Calculated properties

compound, symmetry, system, functional, remark, result
SnGe2S4O2, #1, -, GGA-PBEsol, -, hole eff. mass (directional harmonic avg.) 0.954 mₑ; mixing energy relative to SnGe2O6 and SnGe2S6 in the C2 structure 33.64 meV atom⁻¹
SnZnMg3SiO8, #160, -, GGA-PBEsol, doubtful: two programs disagree under PBEsol, hole eff. mass (directional harmonic avg.) 1.932 mₑ
Sn2SSe3, #8, "freestanding sheet, 2 layers", r²SCAN+D3(BJ), -, hole eff. mass (directional harmonic avg.) 0.380 mₑ
Li6Sb2Se5S, #1, -, GGA-PBEsol, -, hole eff. mass (directional harmonic avg.) 1.104 mₑ; mixing energy relative to Li3SbS3 and Li3SbSe3 in the R-3 structure 2.162 meV atom⁻¹
Ga6AlScO12, #1, -, r²SCAN, -, hole eff. mass (directional harmonic avg.) 4.639 mₑ
AlIn3GaP3As2, Pm, -, GGA-PBE, doubtful: the gap is so narrow that the bands may be inverted, hole eff. mass (directional harmonic avg.) 0.144 mₑ
GaBAl2N4, #6, -, DFT-LDA, -, hole eff. mass (directional harmonic avg.) 0.691 mₑ
BiSbSeTe2, R3m, "sheet, 2 layers", PBE+D3(BJ), -, hole eff. mass (directional harmonic avg.) 0.293 mₑ